Calculated properties

LaY5N6 in C2/m, monoclinic by DFT-PBEsol -> bulk elastic modulus 163 GPa
Mg6ZnO7 in I4/mmm by SevenNet-0 (machine-learned potential) (remark: without LO-TO splitting) -> highest optical phonon frequency at Γ 571 cm-1